DFT (r2SCAN) predicts that the (010) surface of RbAgH2Br4 [I222] (12.1 Å film) (remark: doubtful: the cells may differ in a second way, such as a distortion that only some of them made, so their differences needn't come from the stated change) has a surface energy σ of 0.08 J m⁻².

DFT (r2SCAN) gives Ba3CuIn [C2/m] a density of electronic states g(E) within roughly 0.2 eV on either side of the Fermi level of 1.002 states/eV per atom.

DFT (r2SCAN) predicts that CoPtNi2SiGe [Imm2] has a density of electronic states g(E) within roughly 0.4 eV on either side of the Fermi level of 0.728 states/eV per atom and a mixing enthalpy with respect to P4mm CoPtNi2Ge2 and P4mm CoPtNi2Si2 of 7.073 meV/atom.

DFT (r2SCAN) gives CoGaSn [F-43m] a unit cell dimension a of 5.877 Å.

optB88-vdW gives neutral O_i in K3ZrTa2O9 [P-3m1] (45-atom cell) a density of electronic states g(E) within roughly 0.4 eV on either side of the Fermi level of 0.468 states/eV per atom.

MS-B86bl predicts that Ir4Ni(10-11) [R-3m] (9.3 Å film) (remark: doubtful: it includes the strain energy of another functional's geometry) has a surface energy σ of 3.10 J m⁻².

hybrid DFT (HSE06) predicts that Rh substituting for In in corundum-type In2O3 [R-3c] (1 in 12) has a calculated E_LUMO − E_HOMO of 1.796 eV.

optPBE-vdW predicts that IrPt2Al4 [C2/m] has a density of electronic states g(E) within roughly 0.4 eV on either side of the Fermi level of 0.152 states/eV per atom.

hybrid DFT (HSE06) gives Ag2SiSe3 [P21/c] a formation energy per atom of -0.37 eV/atom.

DFT (r2SCAN) predicts that Cd_Ta in CrB-type TaB (1 in 14) has a density of electronic states g(E) within roughly 0.4 eV on either side of the Fermi level of 0.224 states/eV per atom.

optPBE-vdW predicts that As_O in BaAlBO3F2 [P-62c] (1 in 18) has a M_tot per cell of 1.002 μ_B and a max. atomic spin moment m_s of 0.363 μ_B.

DFT-PBEsol predicts that B substituting for S in rock-salt ScS [Fm-3m] (6.25% B) has a density of electronic states g(E) within roughly 0.4 eV on either side of the Fermi level of 0.493 states/eV per atom.